Calculated properties

PBEsol on HSE06 geometries predicts that Cl on O's site next to a vacancy of Al in alpha-Al2O3 [R-3c] (charge +1, spin 1/2, about C1 symmetry, nucleus: Al with 5 O at 1.77 to 2.05 Å and 1 Cl at 2.57 Å, 4.8 Å from the atom with the most spin) (remark: the ground state is unsure; the isotropic part lacks core polarization) has an isotropic component of the aluminum-27 hyperfine interaction of -3.75 MHz and a b(²⁷Al) = (A_∥ − A_iso)/2 of 0.67 MHz.

r2SCAN on HSE06 geometries predicts that a substitutional arsenic impurity at the aluminum site (As_Al) in 2H-AlN (charge -1, spin 1/2, about Cs symmetry, nucleus: Al with 4 N at 1.82 to 1.91 Å, 3.43 Å from the atom with the most spin) (remark: this charge is never the stable one; the isotropic part lacks core polarization) has an isotropic component of the aluminum-27 hyperfine interaction of -6.36 MHz and a b(²⁷Al) = (A_∥ − A_iso)/2 of 1.13 MHz.